r2SCAN meta-GGA predicts that fcc Rh Σ3(112)[11̄0] symmetrical tilt grain boundary with Cr solute (substituting for Rh 0.5 Å from the boundary plane, one solute atom per 0.71 nm²) (remark: this method missed its lab check) has a solute binding energy relative to a substitutional site in bulk Rh, negative if bound of 0.13 eV.